[r2SCAN meta-GGA] Sr2Mn2OS2F2 (I4/mmm): magnetization M = 0.00 μ_B/atom
[SevenNet-0+D3(BJ) (machine-learned potential)] Rb4Li2BiSb (Amm2): shear modulus (VRH average) = 6.32 GPa, E_Hill = 16.29 GPa, maximum zone-centre vibrational frequency of the computational cell = 325.9 1/cm, energy of mixing ΔE_mix (reference states: Rb2LiBi and Rb2LiSb, both in space group Cmcm) = 2.087 meV atom⁻¹, ν (Hill average) = 0.288, longitudinal sound velocity vl (polycrystalline) = 2.417 km/s
[PBEsol+DMFT] Zr2VAl3 (R-3m), +2.4% uniaxial strain along [0001]: maximum long-time d-shell magnetic moment in the paramagnetic phase = 1.010 Bohr magnetons, largest instantaneous d-electron local moment = 2.170 Bohr magnetons, quasiparticle mass enhancement = 1.499
[HSE06 hybrid DFT] BeZn3STe3 (R3m): calculated minimum direct band gap = 2.297 eV
[DFT (PBEsol)] Cu2Al2SeSTe2 (C2), +3% uniaxial strain along [010] (remark: without LO-TO splitting): top zone-centre optical mode = 376 1/cm
[SG4] ordered ScAl0.25Ga0.75 (Cm), at 5 GPa: mean density of states in a window of roughly ±0.2 eV centred on EF = 1.006 states/eV per atom
[HSE06 hybrid DFT] LaYCuZn (F-43m): lowest ω_opt(Γ) (< 0 if imaginary) = 74.66 1/cm
[r²SCAN+SOC] Ba2Rh2Zn (R-3m), -0.8% biaxial strain in the (0001) plane: mean density of states in a window of roughly ±0.2 eV centred on EF = 0.622 states/eV per atom
[EAM (force field)] Ni5Pb (R32) (remark: without LO-TO splitting): top zone-centre optical mode = 216 1/cm
[SevenNet-0+D3(BJ) (machine-learned potential)] ordered CsO4I0.5Br0.5 (I-4m2): volume = 21.7 A^3/atom
[PBEsol+D3(BJ)] AuCu2SbS4 (I-42m), +2% uniaxial strain along [001], other dimensions held: mean density of states in a window of roughly ±0.2 eV centred on EF = 0.182 states/eV per atom
[r2SCAN meta-GGA] ordered Mg0.5Cd0.5SiP2 (I-4): length of lattice vector a = 5.701 Å, c-axis length = 10.36 Å, density = 3.125 g cm⁻³, average distance from each atom to its closest neighbor = 2.329 Å, P–neighbour distance averaged over the 4 closest atoms = 2.404 Å
[PBE0] TiVSn2O8 (Immm): magnetization M = 0.08 μ_B/atom
[optB86b-vdW] Ba2FeO3 (Immm) (remark: doubtful: it includes the strain energy of another functional's geometry): E_f = -2.35 eV per atom
[PET-OMAD-S (machine-learned potential)] Ba2SrMg2Sb4 (C2/m): E_f = -0.88 eV per atom
[GW (G0W0 from r²SCAN)] CaPb2Te3 (Immm): calculated E_gap = 1.62 eV
[r2SCAN meta-GGA] Ca3LaFe4C4 (I4mm), -1% biaxial strain in the (100) plane: c-axis length = 16.22 Å, density = 4.589 g cm⁻³, average distance from each atom to its closest neighbor = 2.227 Å, min. La–1NN distance = 2.834 Å, longest La bond length in the first coordination shell = 3.441 Å, (100) out-of-plane strain = 0.111 %
[DFT (PBEsol)] Be2SnSiP4 (I-4): E_f = -0.30 eV per atom
[HSE06 hybrid DFT] HfRh2Co (P4/mmm): volume = 14.8 A^3/atom
[r2SCAN meta-GGA] RbKSe (P4/nmm): volume = 37.3 A^3/atom
[PET-OMat-S (machine-learned potential)] Ti3NbNi2 (Fmm2): shear modulus (VRH average) = 34.31 GPa, E_Hill = 95.28 GPa, ν (Hill average) = 0.389, longitudinal sound velocity vl (polycrystalline) = 5.367 km/s, polycrystalline transverse sound velocity = 2.291 km/s, Debye characteristic temperature from elastic data = 312.7 K
[r2SCAN meta-GGA] ordered Ba0.5Ca0.5Te (R3m): E_f = -1.94 eV per atom
[DFT (PBEsol)] CaMnF6 (R-3), -1.5% uniaxial strain along [0001] (remark: without LO-TO splitting): top zone-centre optical mode = 630 1/cm
[DFT (PBEsol)] GeSiO4 (P2221): Debye characteristic temperature from elastic data = 361.5 K
[DFT-LDA] Sr2TeI2 (P-3m1): c13 = 13.73 GPa, c33 = 24.31 GPa, c44 = 8.83 GPa, ν (Hill average) = 0.292
[r2SCAN meta-GGA] RuCu2Ag (P3m1): density = 10.26 g cm⁻³, average distance from each atom to its closest neighbor = 2.579 Å, length of lattice vector a = 2.664 Å, c-axis length = 8.845 Å, average of the 12 shortest interatomic distances from the Cu site = 2.632 Å
[HSE06 hybrid DFT] RbZnAlBr6 (P312): volume = 33.5 A^3/atom
[r2SCAN meta-GGA] TaNbSi3C5 (P3m1), at 6 GPa: volume = 11.6 A^3/atom
[r2SCAN meta-GGA] Be2Cd3S3Se2 (R3m): conduction-band effective mass = 0.20 m₀
[M06-SX] Pt5Sn2 (P4/mmm): mean density of states in a window of roughly ±0.2 eV centred on EF = 0.123 states/eV per atom
[r2SCAN meta-GGA] V2B3 (Cmcm) (remark: without LO-TO splitting): top zone-centre optical mode = 934 1/cm
[HSE06+D3(BJ)] NaTaOCl4 (C2), -0.8% biaxial strain in the (100) plane (remark: doubtful: the cell's symmetry or starting geometry may have kept it from a lower structure; without LO-TO splitting): top zone-centre optical mode = 473 1/cm